Computed values

| compound | space group | system | method | work function [eV] |
|---|---|---|---|---|
| CoSe | R-3m, #166 | nanosheet, 4-layer-thick film | HSE06 hybrid DFT | 4.53 |
| (101)-oriented Fe5CoNi4 surface | P4/m, #83 | film thickness 8.9 Å | r²SCAN+rVV10 | 4.17 |